Simulation summary

PBEsol ΔSCF on r²SCAN+rVV10 geometries run on clean surface of InGaZnO4 in the amorphous phase, O atom (bonded to H and C, and to Zn of the surface; donating an H bond to O) of intact adsorbed EtOH, θ = 0.86 nm⁻² (remark: not checked against measurements; one small patch, and a learned potential made the glass) finished: core-level O 1s binding-energy shift (relative to O bonded to H and C in gaseous EtOH) = 0.04 eV